Simulation summary

According to r2SCAN, SrNiRhAl5 (No. 44) has a shear modulus of 48.5 GPa, a Young's modulus of 121 GPa, a Poisson ratio of 0.25, a density of 4.42 g/cm³, a hydrostatic bulk modulus of 78.7 GPa and a universal anisotropy index of 0.35.
According to r2SCAN, Sc5As4S (No. 71) has a shear modulus of 65.2 GPa, a Young's modulus of 159 GPa, a Poisson ratio of 0.22, a density of 4.63 g/cm³, a hydrostatic bulk modulus of 94.0 GPa and a universal anisotropy index of 0.32.
According to r2SCAN, FeSn4 (No. 139) has a shear modulus of 37.7 GPa, a Young's modulus of 94.2 GPa, a Poisson ratio of 0.25, a density of 7.34 g/cm³, a hydrostatic bulk modulus of 62.4 GPa and a universal anisotropy index of 0.52.
According to r2SCAN, Cu5ZnGa2 (I4/mmm) has a shear modulus of 34.5 GPa, a Young's modulus of 95.7 GPa, a Poisson ratio of 0.39, a density of 8.71 g/cm³, a hydrostatic bulk modulus of 139 GPa and a universal anisotropy index of 17.
At the r2SCAN level, Ni2Pt3Ag (No. 123) shows a shear modulus of 72.7 GPa, a Young's modulus of 195 GPa, a Poisson ratio of 0.34, a density of 15.9 g/cm³, a hydrostatic bulk modulus of 202 GPa and a universal anisotropy index of 0.46.
At the r2SCAN+U level, Mn2TiO6 (No. 162) shows a shear modulus of 138 GPa, a Young's modulus of 348 GPa, a Poisson ratio of 0.26, a density of 4.92 g/cm³, a hydrostatic bulk modulus of 241 GPa and a universal anisotropy index of 0.22.
According to r2SCAN, Pd3Au2Zn (No. 65) has a shear modulus of 41.7 GPa, a Young's modulus of 115 GPa, a Poisson ratio of 0.38, a density of 13.9 g/cm³, a hydrostatic bulk modulus of 162 GPa and a universal anisotropy index of 5.8.
According to r2SCAN, Li3FeN2 (No. 72) has a shear modulus of 75.5 GPa, a Young's modulus of 179 GPa, a Poisson ratio of 0.18, a density of 3.16 g/cm³, a hydrostatic bulk modulus of 93.6 GPa and a universal anisotropy index of 0.91.
According to r2SCAN, HfCoIrGa (F-43m) has a shear modulus of 75.4 GPa, a Young's modulus of 201 GPa, a Poisson ratio of 0.33, a density of 14 g/cm³, a hydrostatic bulk modulus of 199 GPa and a universal anisotropy index of 0.54.
At the r2SCAN level, V3S5 (No. 1) shows a shear modulus of 49.7 GPa, a Young's modulus of 117 GPa, a Poisson ratio of 0.17, a density of 3.82 g/cm³, a hydrostatic bulk modulus of 54.6 GPa and a universal anisotropy index of 0.73.
According to r2SCAN, La2Mg4RhIr (No. 38) has a shear modulus of 19.0 GPa, a Young's modulus of 51.8 GPa, a Poisson ratio of 0.36, a density of 6.06 g/cm³, a hydrostatic bulk modulus of 61.7 GPa and a universal anisotropy index of 5.4.
At the r2SCAN level, Fe7InN2 (No. 225) shows a shear modulus of 75.7 GPa, a Young's modulus of 201 GPa, a Poisson ratio of 0.33, a density of 7.78 g/cm³, a hydrostatic bulk modulus of 194 GPa and a universal anisotropy index of 0.11.
At the r2SCAN+rVV10 level, Sr3Sb4S9 (No. 33) shows a shear modulus of 23.3 GPa, a Young's modulus of 57.6 GPa, a Poisson ratio of 0.24, a density of 4.30 g/cm³, a hydrostatic bulk modulus of 35.9 GPa and a universal anisotropy index of 0.39.
According to r2SCAN, AgGa5S8 (No. 111) has a shear modulus of 23.2 GPa, a Young's modulus of 59.2 GPa, a Poisson ratio of 0.28, a density of 3.88 g/cm³, a hydrostatic bulk modulus of 43.3 GPa and a universal anisotropy index of 1.2.
According to r2SCAN+U, Sr2CoIrO6 (No. 2) has a shear modulus of 44.5 GPa, a Young's modulus of 121 GPa, a Poisson ratio of 0.36, a density of 7.05 g/cm³, a hydrostatic bulk modulus of 146 GPa and a universal anisotropy index of 2.0.
According to r2SCAN, Sr3Rh7Si2 (No. 166) has a shear modulus of 49.2 GPa, a Young's modulus of 129 GPa, a Poisson ratio of 0.32, a density of 7.99 g/cm³, a hydrostatic bulk modulus of 117 GPa and a universal anisotropy index of 0.34.
According to r2SCAN+rVV10, CrZr3Se8 (No. 166) has a shear modulus of 12.6 GPa, a Young's modulus of 33.7 GPa, a Poisson ratio of 0.34, a density of 5.31 g/cm³, a hydrostatic bulk modulus of 30.2 GPa and a universal anisotropy index of 9.9.
According to r2SCAN, Zr6GaSb2 (No. 189) has a shear modulus of 62.6 GPa, a Young's modulus of 160 GPa, a Poisson ratio of 0.27, a density of 7.21 g/cm³, a hydrostatic bulk modulus of 116 GPa and a universal anisotropy index of 0.14.
According to r2SCAN, V12AlSn3 (No. 47) has a shear modulus of 69.8 GPa, a Young's modulus of 174 GPa, a Poisson ratio of 0.25, a density of 6.69 g/cm³, a hydrostatic bulk modulus of 116 GPa and a universal anisotropy index of 0.16.
According to r2SCAN, Sc4Ga2CN (P-3m1) has a shear modulus of 73.0 GPa, a Young's modulus of 178 GPa, a Poisson ratio of 0.22, a density of 4.36 g/cm³, a hydrostatic bulk modulus of 106 GPa and a universal anisotropy index of 0.03.
At the r2SCAN level, ThPb3 (No. 221) shows a shear modulus of 14.6 GPa, a Young's modulus of 40.7 GPa, a Poisson ratio of 0.39, a density of 12.1 g/cm³, a hydrostatic bulk modulus of 64.0 GPa and a universal anisotropy index of 2.9. In experiments on it, the density is 12.38 g/cm³ (L12, 298 K, X-ray powder diffraction).
At the r2SCAN level, C40 VGe2 shows a shear modulus of 114 GPa, a Young's modulus of 271 GPa, a Poisson ratio of 0.19, a density of 7.52 g/cm³, a hydrostatic bulk modulus of 144 GPa and a universal anisotropy index of 0.03.
According to r2SCAN, TaRhIrPt (No. 47) has a shear modulus of 166 GPa, a Young's modulus of 422 GPa, a Poisson ratio of 0.27, a density of 18.7 g/cm³, a hydrostatic bulk modulus of 309 GPa and a universal anisotropy index of 0.25.
According to r2SCAN, Sc6Zn5Ga (No. 65) has a shear modulus of 50.9 GPa, a Young's modulus of 127 GPa, a Poisson ratio of 0.25, a density of 4.99 g/cm³, a hydrostatic bulk modulus of 83.3 GPa and a universal anisotropy index of 1.4.